Calculated properties

With r2SCAN, we obtain for LaCo2Al2B (P4/mmm) an electrons per atom (filled shells, Al 3p) of 2.1, a band centre from the Fermi level (filled shells, Al 3p) of -3.03 eV, an electrons per atom (filled shells, B 2p) of 2.5 and a band centre from the Fermi level (filled shells, B 2p) of -3.64 eV.
Calculations on Lu2W3O12 (Pbcn) with r2SCAN yield a mean Bader basin volume (Lu) of 12.1 Å³, a mean Bader basin volume (W) of 12.1 Å³ and a mean Bader basin volume (O) of 19.4 Å³.
With r2SCAN+rVV10, we obtain for LiTlNbCl6 (P-31c) a magnetic moment of 0.11 μB per atom.
Calculations on Zn4MnS5 (P3m1) with r2SCAN yield an electron density of states mass of 3.4 m_e, an effective density of conduction states at 300 K of 1.6e+20 per cm³, a distance to the next conduction band of its spin of 0.09 eV, a hole mass of 1.5 m_e, a hole density of states mass of 2.0 m_e and an effective density of valence states at 300 K of 7.2e+19 per cm³.